Crystal  Space group  Method  Result
CsAuTe3  C2/c  r2SCAN with spin–orbit coupling  spin-orbit-induced spin splitting in the valence band 0.00 meV; valence-band spin-splitting constant 0.00 eV Å; magnitude of the conduction-band spin splitting 0.00 meV; CB spin-splitting coefficient α 0.00 eV Å
K2As  R-3m, rhombohedral  r2SCAN with spin–orbit coupling  spin-orbit-induced spin splitting in the valence band 0.00 meV; valence-band spin-splitting constant 0.00 eV Å; magnitude of the conduction-band spin splitting 0.00 meV; CB spin-splitting coefficient α 0.00 eV Å
Cd2Li2CsCl7  I4/mmm, tetragonal  r2SCAN with spin–orbit coupling  spin-orbit-induced spin splitting in the valence band 0.00 meV; valence-band spin-splitting constant 0.00 eV Å; magnitude of the conduction-band spin splitting 0.00 meV; CB spin-splitting coefficient α 0.00 eV Å
CsCaI2Cl  P4/mmm  r2SCAN with spin–orbit coupling  spin-orbit-induced spin splitting in the valence band 0.00 meV; valence-band spin-splitting constant 0.00 eV Å; magnitude of the conduction-band spin splitting 0.00 meV; CB spin-splitting coefficient α 0.00 eV Å
NaFr2As  P63/mmc, hexagonal  r2SCAN with spin–orbit coupling  spin-orbit-induced spin splitting in the valence band 0.00 meV; valence-band spin-splitting constant 0.00 eV Å; magnitude of the conduction-band spin splitting 0.00 meV; CB spin-splitting coefficient α 0.00 eV Å
C13H8N2O5  Fdd2  r2SCAN with spin–orbit coupling  spin-orbit-induced spin splitting in the valence band 0.00 meV; magnitude of the conduction-band spin splitting 0.00 meV
C14H14O3P2S  P-1, triclinic  r2SCAN with spin–orbit coupling  spin-orbit-induced spin splitting in the valence band 0.00 meV; valence-band spin-splitting constant 0.00 eV Å; magnitude of the conduction-band spin splitting 0.00 meV; CB spin-splitting coefficient α 0.00 eV Å
GaNa2RbO3  Cmcm, orthorhombic  r2SCAN with spin–orbit coupling  spin-orbit-induced spin splitting in the valence band 0.00 meV; valence-band spin-splitting constant 0.00 eV Å; magnitude of the conduction-band spin splitting 0.00 meV; CB spin-splitting coefficient α 0.00 eV Å
CdCu2SiTe2S2  Fmm2, orthorhombic  r2SCAN with spin–orbit coupling  spin-orbit-induced spin splitting in the valence band 5 meV; valence-band spin-splitting constant 0.15 eV Å; magnitude of the conduction-band spin splitting 16 meV; CB spin-splitting coefficient α 0.51 eV Å
potassium chloropalladite  P4/mmm, tetragonal  r2SCAN with spin–orbit coupling  spin-orbit-induced spin splitting in the valence band 0.00 meV; valence-band spin-splitting constant 0.00 eV Å; magnitude of the conduction-band spin splitting 0.00 meV; CB spin-splitting coefficient α 0.00 eV Å
LiFr2As  Cmcm, orthorhombic  r2SCAN with spin–orbit coupling  spin-orbit-induced spin splitting in the valence band 0.00 meV; valence-band spin-splitting constant 0.00 eV Å; magnitude of the conduction-band spin splitting 0.00 meV; CB spin-splitting coefficient α 0.00 eV Å
C5H3CuIN3S  P21/c, monoclinic  r2SCAN with spin–orbit coupling  spin-orbit-induced spin splitting in the valence band 0.00 meV; valence-band spin-splitting constant 0.00 eV Å; magnitude of the conduction-band spin splitting 0.00 meV; CB spin-splitting coefficient α 0.00 eV Å
CuRbH2  Fddd, orthorhombic  r2SCAN with spin–orbit coupling  spin-orbit-induced spin splitting in the valence band 0.00 meV; valence-band spin-splitting constant 0.00 eV Å; magnitude of the conduction-band spin splitting 0.00 meV; CB spin-splitting coefficient α 0.00 eV Å
PdNa3H5  P4/mbm, tetragonal  r2SCAN with spin–orbit coupling  spin-orbit-induced spin splitting in the valence band 0.00 meV; valence-band spin-splitting constant 0.00 eV Å; magnitude of the conduction-band spin splitting 0.00 meV; CB spin-splitting coefficient α 0.00 eV Å
ordered Rb0.75Na0.25F  I4/mmm, tetragonal  r2SCAN with spin–orbit coupling  spin-orbit-induced spin splitting in the valence band 0.00 meV; valence-band spin-splitting constant 0.00 eV Å; magnitude of the conduction-band spin splitting 0.00 meV; CB spin-splitting coefficient α 0.00 eV Å
Tc3Rb2Se6  C2/c, monoclinic  r2SCAN with spin–orbit coupling  spin-orbit-induced spin splitting in the valence band 0.00 meV; valence-band spin-splitting constant 0.00 eV Å; magnitude of the conduction-band spin splitting 0.00 meV; CB spin-splitting coefficient α 0.00 eV Å
TiLaSbO6  P312, trigonal  r2SCAN with spin–orbit coupling  spin-orbit-induced spin splitting in the valence band 13 meV; magnitude of the conduction-band spin splitting 0.00 meV
BaCu2SnS4  C2  r2SCAN with spin–orbit coupling  spin-orbit-induced spin splitting in the valence band 0.00 meV; valence-band spin-splitting constant 0.07 eV Å; magnitude of the conduction-band spin splitting 0.00 meV
C16H17N3O4  P-1, triclinic  r2SCAN with spin–orbit coupling  spin-orbit-induced spin splitting in the valence band 0.00 meV; valence-band spin-splitting constant 0.00 eV Å; magnitude of the conduction-band spin splitting 0.00 meV; CB spin-splitting coefficient α 0.00 eV Å
Hf2ZnCaN4  Cmcm, orthorhombic  r2SCAN with spin–orbit coupling  spin-orbit-induced spin splitting in the valence band 0.00 meV; valence-band spin-splitting constant 0.00 eV Å; magnitude of the conduction-band spin splitting 0.00 meV; CB spin-splitting coefficient α 0.00 eV Å
ThRb2I4Br2  C2/m, monoclinic  r2SCAN with spin–orbit coupling  spin-orbit-induced spin splitting in the valence band 0.00 meV; valence-band spin-splitting constant 0.00 eV Å; magnitude of the conduction-band spin splitting 0.00 meV; CB spin-splitting coefficient α 0.00 eV Å
Tl4LiF5  I4/m, tetragonal  r2SCAN with spin–orbit coupling  spin-orbit-induced spin splitting in the valence band 0.00 meV; valence-band spin-splitting constant 0.00 eV Å; magnitude of the conduction-band spin splitting 0.00 meV; CB spin-splitting coefficient α 0.00 eV Å
InAu2CoO6  C2/c, monoclinic  r2SCAN with spin–orbit coupling  spin-orbit-induced spin splitting in the valence band 0.00 meV; valence-band spin-splitting constant 0.00 eV Å; magnitude of the conduction-band spin splitting 0.00 meV; CB spin-splitting coefficient α 0.00 eV Å
BeNa2Ge2O6  Fdd2, orthorhombic  r2SCAN with spin–orbit coupling  spin-orbit-induced spin splitting in the valence band 0.00 meV; magnitude of the conduction-band spin splitting 0.00 meV
Cu2CeK2Se4  C2/m, monoclinic  r2SCAN with spin–orbit coupling  spin-orbit-induced spin splitting in the valence band 0.00 meV; valence-band spin-splitting constant 0.00 eV Å; magnitude of the conduction-band spin splitting 0.00 meV; CB spin-splitting coefficient α 0.00 eV Å
MgSrSbI  R-3m, rhombohedral  r2SCAN with spin–orbit coupling  spin-orbit-induced spin splitting in the valence band 0.00 meV; valence-band spin-splitting constant 0.00 eV Å; magnitude of the conduction-band spin splitting 0.00 meV; CB spin-splitting coefficient α 0.00 eV Å
C10H16AgF6N4P  C2/c, monoclinic  r2SCAN with spin–orbit coupling  spin-orbit-induced spin splitting in the valence band 0.00 meV; valence-band spin-splitting constant 0.00 eV Å; magnitude of the conduction-band spin splitting 0.00 meV; CB spin-splitting coefficient α 0.00 eV Å
Cs3Y3ZrS8  R-3m  r2SCAN with spin–orbit coupling  spin-orbit-induced spin splitting in the valence band 0.00 meV; valence-band spin-splitting constant 0.00 eV Å; magnitude of the conduction-band spin splitting 0.00 meV; CB spin-splitting coefficient α 0.00 eV Å
RbFrTe5  Cm, monoclinic  r2SCAN with spin–orbit coupling  spin-orbit-induced spin splitting in the valence band 1 meV; valence-band spin-splitting constant 0.08 eV Å; magnitude of the conduction-band spin splitting 37 meV
Ba3CaSn2O6  P-3m1  r2SCAN with spin–orbit coupling  spin-orbit-induced spin splitting in the valence band 0.00 meV; valence-band spin-splitting constant 0.00 eV Å; magnitude of the conduction-band spin splitting 0.00 meV; CB spin-splitting coefficient α 0.00 eV Å
Hg3AgSbO6  R-3c, rhombohedral  r2SCAN with spin–orbit coupling  spin-orbit-induced spin splitting in the valence band 0.00 meV; valence-band spin-splitting constant 0.00 eV Å; magnitude of the conduction-band spin splitting 0.00 meV; CB spin-splitting coefficient α 0.00 eV Å
Zr2AgBaF11  I41/a, tetragonal  r2SCAN with spin–orbit coupling  spin-orbit-induced spin splitting in the valence band 0.00 meV; valence-band spin-splitting constant 0.00 eV Å; magnitude of the conduction-band spin splitting 0.00 meV; CB spin-splitting coefficient α 0.00 eV Å